Formula & Case & Theory & Remark & Recoil ejection threshold [eV] & Threshold recoil energy divided by the unrelaxed removal energy \\
\hline
Si0.5Ge0.5(100)-(2×1), with one H on each dimer atom & recoil ejection of Ge from the surface, kick along the outward normal to the Ge atom, which has 3 Ge-Ge and 1 Ge-Si bonds to the surface and lies 2.66 Å below the highest atom, 1.22 nm² cell at 0 K & r2SCAN molecular dynamics & not checked against measurements; it probably has to squeeze past another atom; a weaker kick sends it skimming sideways, and might free it in the end & 10.9 & 1.40 \\